orthorhombic ZrTa7Co2Ni2 in Cmm2 by SOGGA11 (remark: doubtful: it includes the strain energy of another functional's geometry) => energy relative to the composition-weighted average of Ta4CoNi and Zr4CoNi in their Cmme forms 7.035 meV atom⁻¹
monoclinic Y4CuSeS2 in P2/m, substitutional Cl on the Se site (Cl_Se), 1 of 4 replaced by HISS => density of states within about 0.4 eV of the Fermi energy 0.422 states/eV per atom